Calculated properties

r2SCAN+rVV10 run on PaCl4 (space group I41/amd), neutral missing Pa atom, Pa-rich finished: defect formation energy = 6.5 eV
HSE06 hybrid DFT run on zinc-blende GaAs (space group F-43m), B on Ga's site finished: total magnetic moment in charge state 0 = 0 μ_B
r2SCAN meta-GGA run on Mn7Pd9 (space group I4/mmm), Sn in dilute solid solution (remark: it replaces Mn) finished: E_sol at the solubility limit = -0.08 eV, misfit volume ΔV = 5.2 Å³ per solute atom
HSE06 hybrid DFT run on ordered ZnSe0.2S0.8 (space group I-4m2), missing Se atom finished: transition level (2+/0) above Ev = 1.48 eV, transition level (2+/0) below Ec = 1.57 eV, acceptor level (0/-) above Ev = 2.55 eV, acceptor level (0/-) below Ec = 0.50 eV, double acceptor level (-/2-) above Ev = 2.70 eV, double acceptor level (-/2-) below Ec = 0.35 eV
r2SCAN meta-GGA run on YVO4 (space group Cmcm), (001) face, top layer a half-occupied layer of Y, then O finished: surface energy σ = 1.0 J m⁻²
r2SCAN meta-GGA run on cubic Y2O3 (space group Ia-3), vacancy of O next to a vacancy of O (remark: at or just beyond a band edge in HSE06) finished: transition level (-/3-) above Ev = 4.89 eV
r2SCAN with HSE06 band edges run on ScInS2 (space group R-3m), missing In atom, in the growth that favours it most finished: formation energy in the 0 charge state with the Fermi level at the valence band maximum = 0.08 eV, formation energy in the -1 charge state with the Fermi level at the valence band maximum = 0.09 eV
r2SCAN+rVV10 run on CsOH (space group P21/m) finished: shortest O–H distance = 0.96 angstrom, shortest Cs–O distance = 2.89 angstrom